Calculated properties

As2SSe2, sheet
functional: GGA-PBEsol
average nearest-neighbour interatomic distance: 2.330 Å
thickness excluding van der Waals radii: 3.059 Å
length of lattice vector a: 4.123 Å
b lattice parameter: 12.52 Å
mean Se–neighbor distance (2 nearest neighbors): 2.445 Å
mean S–neighbor distance (2 nearest neighbors): 2.279 Å

V4Co2Ni2SiGe3 (space group Fmm2)
functional: r²SCAN
remark: doubtful: it includes the strain energy of another functional's geometry
ΔHf: -0.35 eV atom⁻¹